Simulation summary

formula; case; theory; remark; Zn 2p3/2 core ionization energy (relative to the vacuum level of the surface with no adsorbate, calibrated using one experimental peak) [eV]
bare amorphous InGaZnO4; "surface Zn atom (bonded to 3 O, and to F of the adsorbate; 1.6 Å below the adsorbate-free surface's top heavy atom) beside intact adsorbed WF6, coverage 0.86 per nm²"; r2SCAN ΔSCF on r2SCAN+rVV10 geometries; "its lab check passed, but had no case like this; one small patch, and a learned potential made the glass; partly dissociated, with a bond stretched by over 18%; its calibration, in a metal, may not carry over; a bond of the surface opens"; 1027.63